Computed values

r²SCAN+rVV10 predicts that Mo(NMe2)4 adsorbed on Si0.5Ge0.5(100)-(2×1), with one H on each dimer atom (undissociated, 0.82 molecules/nm²) (remark: the gap nearly closes, so it's sensitive to the cell and method; one random arrangement of the alloy) has a net atoms-in-molecules (Bader) charge on the adsorbate of 0.09 e and an adsorption-induced change in vacuum level, ΔE_vac of -0.57 eV.
rev-vdW-DF2//r²SCAN+rVV10 gives ZrF₄ on α-cristobalite SiO₂(101) with 4.9 single silanols per nm² (undissociated, 0.61 molecules/nm²) (remark: the same calculation in r2SCAN+rVV10 missed its lab check) an adsorbate binding energy Eb (more negative = stronger binding) of -1.30 eV.
PBE0-D3(BJ)//ωB97X-D3(BJ) predicts that the gas-phase dissociative electron attachment e⁻ + Sb(vinyl)Cl2 → Sb(vinyl)Cl⁻ + Cl (remark: not checked against measurements) has a thermodynamic threshold energy at 0 K of 1.77 eV.
PBEsol (partly with r²SCAN force constants) + T-matrix and Boltzmann transport predicts that gold at the indium position in IGZO (space group No. 160) (ordered structure, +2 charge state, defect concentration 1×10²⁰ cm⁻³, electron-phonon scattering neglected) (remark: the same calculation in r2SCAN missed its lab check on dopants that give free carriers; the defect's scattering is probably a little low; the change in the bonds probably reaches beyond the atoms calculated; the real, disordered material conducts heat much less well) has a mean phonon-defect scattering rate at 0.5 THz (force-constant perturbation only) of 0.028 ns⁻¹, a mean phonon-defect scattering rate at 1 THz (force-constant perturbation only) of 0.40 ns⁻¹, a mean phonon-defect scattering rate at 1.5 THz (force-constant perturbation only) of 2.2 ns⁻¹, a mean phonon-defect scattering rate at 2 THz (force-constant perturbation only) of 15 ns⁻¹, a mean phonon-defect scattering rate at 3 THz (force-constant perturbation only) of 38 ns⁻¹ and a mean phonon-defect scattering rate at 4 THz (force-constant perturbation only) of 87 ns⁻¹.
r²SCAN ΔSCF on r²SCAN+rVV10 geometries predicts that a C atom (in CHO2; bonded to H and 2 O) of reacted HCOOH (split into CHO2 (on Si) and H (on Si)) on bare Si(100) slab with p(2×2) dimer buckling (adsorbate coverage of 0.85 per nm²) (remark: other products may be lower; less sure, as electrons probably drifted into a level that the hole pulls down) has a binding energy Eb of the carbon 1s level with respect to the vacuum level of the surface without adsorbates (calibrated to one measured line) of 293.01 eV.
r2SCAN gives N on O's site in alpha-TeO2 (space group P41212) (remark: this charge state isn't settled) a Q_Bader(N), q = +5 of 0.52 e, a Q_Bader(N), q = +2 of -0.41 e and a Q_Bader(N), q = -1 of -1.50 e.
LAK on r²SCAN geometries gives an O atom (bonded to 3 In and 1 Zn; 3.46 Å from the defect) at interstitial H (charge -1; as a hydroxyl; nearest metals Zn at 2.3 Å, Zn at 2.4 Å, Ga at 2.7 Å, Zn at 2.7 Å and Ga at 2.7 Å) in non-crystalline In–Ga–Zn oxide with [In]:[Ga]:[Zn] = 2:2:1 (remark: such values missed their lab check; a learned potential made the glass; the structure isn't a minimum in HSE06; metals trap two of the electrons, and in HSE06 such forms are almost never as stable as charge +1) a ¹⁷O quadrupolar coupling constant C_Q of -3.13 MHz.
rev-vdW-DF2 gives the band of the twist of NH2 bonded to Hf and Si (mixed with the rock of NH2 bonded to Hf and Si; the lower in wavenumber of 2 such; one mode per cell) at the reacting site after the step N-HfCl3* + NH3 → N-HfCl2(NH2)* + HCl (earlier: HfCl4 binds at N-H and loses Cl as HCl) on β-Si₃N₄(0001) with 6.0 NH₂/nm² and 6.0 NH/nm² (lateral cell size 1.5 nm²) (remark: such values missed their lab check in r2SCAN+rVV10; the product may have lower forms) a harmonic vibrational frequency of 926 cm⁻¹.
r²SCAN+rVV10//rev-vdW-DF2 predicts that the reaction CH3I* → CH3* + I* on Al-terminated γ-TiAl(110) (remark: the same calculation in rev-vdW-DF2 missed its lab check; the slab's lower magnetic state isn't used) has a barrier height from the adsorbed reactant to the transition state of 0.71 eV and an energy of the activated complex relative to the reactant in the gas phase of 0.26 eV.
rev-vdW-DF2 gives InMe3 adsorbed on bare TiN(100) (coverage 0.86 per nm², intact) (remark: the same calculation in r2SCAN+rVV10 missed its lab check) an adsorbate binding energy Eb (more negative = stronger binding) of -1.14 eV.
PBEsol on r²SCAN+rVV10 geometries predicts that a zero-bias MIM junction of FE Hf₀.₅Zr₀.₅O₂(001) (Pca2_1) with Mo(110) on both sides (8 cation planes thick, ordered alloy, bcc Mo strained to fit the film, abrupt single-domain model, polarization counted from cubic fluorite, with W in place of all the outermost cations and 1 O added for each outermost cation at its top interface, at the top electrode) (remark: the same calculation in r2SCAN+rVV10 missed its lab check; includes any change in the interface's bonding) has a change in electron Schottky barrier height on polarization reversal (P away from minus toward the electrode) of 0.76 eV.
LDA on r²SCAN+rVV10 geometries predicts that a zero-bias MIM junction of FE Hf₀.₅Zr₀.₅O₂(111) (Pca2_1) with Ru(0001) on both sides (6 cation planes thick, ordered alloy, hcp Ru strained to fit the film, abrupt single-domain model, polarization counted from cubic fluorite, with La in place of all the outermost cations and 1/2 O removed for each outermost cation at its top interface) (remark: not checked against measurements) has a difference in average electron barrier height of the two interfaces (polarization up minus down) of -0.22 eV and an energy difference between the two polarisation directions (upward minus downward) of -0.18 J/m^2.
r²SCAN+rVV10//rev-vdW-DF2 gives the reaction Ru(cymene)(chd)* → Ru(chd)* + cymene* on Ru(0001) precovered with 0.6 cymene per nm² (1.59 nm² cell, chd: 1,3-cyclohexadiene, cymene: p-cymene) (remark: the same calculation in rev-vdW-DF2 missed its lab check on clean surfaces' barriers; the barrier may be too high, as the path starts above the reactants' lowest state; the clean surface's value is doubtful) a transition-state energy relative to that on the clean surface, both referenced to the gas phase of 0.31 eV.
ωB97M-V//ωB97X-D3(BJ) predicts that the unimolecular decomposition BFBr⁻ → F + BBr⁻ in vacuum (remark: not checked against measurements) has a dissociation energy D_0 of 7.03 eV.
PBEsol ΔSCF on r²SCAN+rVV10 geometries gives an O atom (bonded to 2 Al and Ni of the surface; one of 3 alike) of reacted O3 (split into 3 × O (on Al and Ni)) on NiAl(110) (clean surface) (adsorbate coverage of 1.08 per nm²) (remark: not checked against measurements; other products may be lower) an O 1s XPS chemical shift referenced to O bonded to O in gas-phase O₃, with the work function of the surface without adsorbate added of -7.18 eV.
optB86b-vdW on r²SCAN geometries predicts that W migration by the vacancy mechanism in V2N (space group P-31m) (on V's site, paired with a vacancy of V) (remark: the same calculation in r2SCAN missed its lab check; a lower path may be missing) has a Q at fixed vacancy concentration of 3.01 eV.